DFT results

When Mg3ZnO4 (Cmmm) is calculated with DFT-PBE, the min. optical phonon freq. at Γ (imag. as negative) is 151.7 cm-1. We ran PBE+D3(BJ) on ordered W0.5Mo0.5S0.75Te1.25 (Pm) (uniaxial strain ∥ [100]: -0.75%) and found that its average volume per atom is 21.8 Å3/atom. When Ni2SnBi (P-6m2) (at 16 GPa) is calculated with DFT-PBEsol, the N(E) within ~0.4 eV of E_F is 0.465 states/eV per atom. When ordered PbS0.5Se0.5 (R-3m) (-1.5% strain along the [1-100] axis, no transverse cell relaxation) is calculated with DFT (LDA), the strain energy E_s is 2.117 meV atom⁻¹ and the uniaxial stress (+ tensile, − compressive) is -1.627 GPa. We ran DFT-PBEsol on TaRuCN (R3m) and found that its mass density is 12.08 g cm⁻³, its mean distance to the closest neighbouring atom is 2.059 Å, its a-axis lattice constant is 3.143 Å, its unit-cell edge length c is 14.84 Å and its ⟨d⟩ from the Ru site to its 6 NNs is 2.236 Å. We ran DFT-PBEsol on ordered PbS0.25Se0.5Te0.25 (C2/m) (uniaxial strain ∥ [010]: +1%) and found that its average volume per atom is 29.0 Å3/atom. When TiS (Fm-3m) is calculated with MACE-MPA-0 (machine-learned potential), the total-energy difference E − E_R-3m is 163.5 meV atom⁻¹. We ran vdW-DF-cx on BiSbSe3 (R3m) (at 2 GPa) and found that its average volume per atom is 25.8 Å3/atom.